Within r²SCAN, ZnCdBeSe$_{3}$ (P3m1, No. 156) is found to have a lattice parameter a of 3.979 Å, a c-axis length of 9.960 Å, a calculated density of 5.151 g/cm3, a mean nearest-neighbour distance of 2.375 Å and a shortest interatomic distance d$_{min}$ of 2.211 Å.
Within PBE+D3(BJ), As substituting for S in 2H-WS2 (P63/mmc) (under +3% of biaxial strain in the (0001) plane, 1 in 16) is found to have a lattice parameter a of 3.248 Å, a c-axis length of 11.93 Å, an average of the 3 shortest interatomic distances from the doping site of 2.547 Å and a per-atom volume change ΔV/V$_{0}$ of -0.648 %.